DFT results

MVS predicts that In2AsPSe8 (P1, #1) has a direction-averaged hole mass mh (harmonic mean) of 0.658 m_0.